First-principles data

Calculations on Mn₃H₂F₈ (space group C2/m) with r2SCAN+U yield a B_0 of 44 GPa.
With r2SCAN meta-GGA, we obtain for K₂HgSiO₄ (space group I-4) an E_form of -2.0 eV/atom.
With r2SCAN+U+rVV10, we obtain for the (0001) facet of Cu(CO)(BF₄) (space group R3m) a surface energy γ of 0.1 J m-2.
Calculations on stishovite (SiO2) (space group P42/mnm) with G0W0@r2SCAN yield a calculated lowest direct G₀W₀ quasiparticle gap including SOC of 9.14 eV and a calculated G0W0+SOC direct–fundamental gap difference of 0.00 eV.
With HSE06 hybrid DFT, we obtain for Mg3Pd(OH)6Cl2 (space group C2/m) a calculated direct band gap of 3.65 eV and a calculated band gap including spin-orbit coupling of 3.58 eV.
Calculations on Ba₄Ca₂NdAgHf₈O₂₄ (space group P1) with r2SCAN meta-GGA yield a B_0 of 167 GPa.
Calculations on TiNiSb (space group F-43m) with DFT-LDA yield a shear modulus G of 68 GPa and an E of 177 GPa.
With r2SCAN, for the best-conducting or the mean polarisation, we obtain for D022 HfAl3 (space group I4/mmm) (remark: above a zero of ε1 at 1.10 eV that is too damped to count) a lowest plasmon energy for the most conductive or the average polarisation of 16.67 eV.